Simulation summary

Formula & System & Theory & Remark & Soft-mode frequency along a [cm-1] & Soft-mode frequency along b [cm-1] & Soft-mode frequency along c [cm-1] & Soft-mode share of the ionic permittivity along a & Soft-mode share of the ionic permittivity along b & Soft-mode share of the ionic permittivity along c \\
\hline
(Al, Ta) co-doped rutile TiO2 with 1 Al and 1 Ta on Ti sites in 8 formula units & most stable configuration found, (110)-oriented film coherently strained on RuO2, Cm symmetry, ideal rutile axes with a ≤ b & DFT (LDA) & the same calculation in r2SCAN+rVV10 missed its lab check; for one orientation of the dopants; the cell is polar, so this may be a frozen ferroelectric's response; r2SCAN+rVV10 missed a lab check of how strain shifts anatase's soft mode; undoped rutile TiO2 comes out much too soft & 94 & 94 & 106 & 0.16 & 0.16 & 0.13 \\